compound, case, theory, remark, net Ru growth per cycle (100 °C) [atoms/nm²], net Ru growth per cycle (200 °C) [atoms/nm²], net Ru growth per cycle (300 °C) [atoms/nm²], net Ru growth per cycle (400 °C) [atoms/nm²]
Ru(cymene)(chd)/CH₃OH thermal ALD process for Ru on Ru(0001), "doses: 10 Pa for 2 s then 100 Pa for 10 s, with 5 s purges, chd: 1,3-cyclohexadiene, cymene: p-cymene", a mean-field microkinetic model on r2SCAN+rVV10//rev-vdW-DF2 (worse than guessing on published processes), "this model missed its lab check; the model has no sink for the precursor's carbon, so any that stays limits growth; no growth of Ru, with solid C favoured; that may be false, as this functional puts deposition too far uphill", 0.00, 0.00, 0.00, 0.00